Computed values

## low-density amorphous structure of InGaZnO4 at 5.24 grams per cubic centimetre, O atom (neighbours Zn at 1.91 Å (which has 4 O), In at 2.06 Å (5 O), In at 2.10 Å (5 O); 2.82 Å from the defect) at interstitial H (charge -1; as H on metal; nearest metals Zn at 1.6 Å, In at 2.0 Å, Ga at 2.9 Å, Ga at 3.1 Å and In at 3.3 Å)
HSE06 on r2SCAN geometries results
remark: such values missed their lab check; a learned potential made the glass; usually not the lowest form at this charge; the sign means little, as η is near 1
electric quadrupole coupling constant C_Q of the O-17 nucleus: 2.49 MHz
EFG asymmetry parameter η: 0.87